Simulation summary

PBEsol+DMFT predicts that Ag2MoO4 in Fd-3m has a largest screened d-shell local moment in the paramagnetic phase of 0.045 Bohr magnetons and a largest equal-time local magnetic moment of any d shell of 1.567 Bohr magnetons.
PBEsol predicts that Rb2RuI6 in Fm-3m, #225 (remark: doubtful: the smearing may have much effect on the result) has a magnetic moment of 0.22 μ_B/atom.
HSE06+D3(BJ) predicts that Y2SeO5 in Aem2, #39 has a computed band gap of 4.57 eV.
PBEsol predicts that NpCuPO in P4/nmm, #129 has a DOS within ~0.2 eV of E_F of 1.355 states/eV per atom, a spin polarisation near the Fermi level of 95.57 % and a maximum local spin moment of 3.191 Bohr magnetons.